{"formula": "amorphous In-Zn oxide (In:Zn = 1:5)", "case": "Zn atom (bonded to 4 O at 1.88 to 2.02 Å), defect-free, quenched sample 4", "xc": "LAK on r2SCAN geometries", "remark": "such values missed their lab check; a learned potential made the glass", "C_Q(⁶⁷Zn) [MHz]": -23.1}
{"formula": "amorphous Ga-Zn oxide (Ga:Zn = 1:2)", "case": "Zn atom (neighbours O at 1.89, 1.95 and 2.09 Å; H at 1.61 Å; nearest metal Zn at 2.89 Å; 1.61 Å from the defect) at interstitial H (charge -1; as H on metal; nearest metals Zn at 1.6 Å, Zn at 1.6 Å, Ga at 3.0 Å, Zn at 3.5 Å and Zn at 3.6 Å)", "xc": "LAK on r2SCAN geometries", "remark": "such values missed their lab check; a learned potential made the glass; usually not the lowest form at this charge; includes a lasting rearrangement of the glass", "C_Q(⁶⁷Zn) [MHz]": 23.4, "EFG asymmetry parameter η": 0.51}
{"formula": "Ga-Zn-O in the amorphous phase (Ga:Zn at. ratio 2:1)", "case": "Zn atom (bonded to 4 O at 1.89 to 2.12 Å), defect-free quenched configuration #5", "xc": "r2SCAN with semicore states", "remark": "such values missed their lab check; a learned potential made the glass", "C_Q(⁶⁷Zn) [MHz]": 25.4}
{"formula": "In-Zn-O in the amorphous phase (In:Zn at. ratio 1:3)", "case": "Zn atom (bonded to 4 O; 3.03 Å from the defect) (the higher in coupling of 2 such) at an O vacancy (charge 0; the missing O was bonded to 4 Zn; nearest metals Zn at 1.2 Å, Zn at 1.5 Å, Zn at 2.6 Å, Zn at 3.0 Å and Zn at 3.0 Å)", "xc": "LAK on r2SCAN geometries", "remark": "such values missed their lab check; a learned potential made the glass; it may ionize in a larger cell; includes a lasting rearrangement of the glass", "C_Q(⁶⁷Zn) [MHz]": 25.5}
{"formula": "Ga-Zn-O in the amorphous phase (Ga:Zn at. ratio 1:1)", "case": "Zn atom (bonded to 5 O; 3.07 Å from the defect) at interstitial H (charge -1; as H on metal; nearest metals Zn at 1.7 Å, Zn at 1.7 Å, Zn at 2.8 Å, Zn at 3.1 Å and Ga at 3.2 Å)", "xc": "r²SCAN", "remark": "such values missed their lab check; a learned potential made the glass; usually not the lowest form at this charge; the sign means little, as η is near 1", "C_Q(⁶⁷Zn) [MHz]": -6.8, "EFG asymmetry parameter η": 0.91}
{"formula": "amorphous In-Ga-Zn-O (In:Ga:Zn = 2:1:3)", "case": "Zn atom (bonded to 4 O at 1.89 to 2.15 Å), defect-free quenched configuration #7", "xc": "r2SCAN with semicore states", "remark": "such values missed their lab check; a learned potential made the glass", "C_Q(⁶⁷Zn) [MHz]": -25.6}
{"formula": "Ga-Zn-O in the amorphous phase (Ga:Zn at. ratio 1:5)", "case": "Zn atom (neighbours O at 1.91, 1.95 and 1.99 Å; H at 1.78 Å; nearest metal Zn at 2.88 Å; 1.78 Å from the defect) at an O vacancy holding one H (charge +1; as H on metal; the missing O was bonded to 4 Zn; nearest metals Zn at 1.6 Å, Zn at 2.0 Å, Zn at 2.1 Å, Zn at 2.9 Å and Zn at 3.5 Å)", "xc": "LAK on r2SCAN geometries", "remark": "such values missed their lab check; a learned potential made the glass", "C_Q(⁶⁷Zn) [MHz]": -16.0, "EFG asymmetry parameter η": 0.82}
{"formula": "In-Zn-O in the amorphous phase (In:Zn at. ratio 1:2)", "case": "Zn atom (bonded to 4 O; 3.64 Å from the defect) at an O vacancy holding two H (charge 0; as two H on metals; the missing O was bonded to 2 In and 2 Zn; nearest metals In at 2.1 Å, Zn at 2.2 Å, Zn at 2.4 Å, In at 2.8 Å and Zn at 3.0 Å)", "xc": "HSE06 on r2SCAN geometries", "remark": "such values missed their lab check; a learned potential made the glass; includes a lasting rearrangement of the glass; the sign means little, as η is near 1", "C_Q(⁶⁷Zn) [MHz]": -12.4}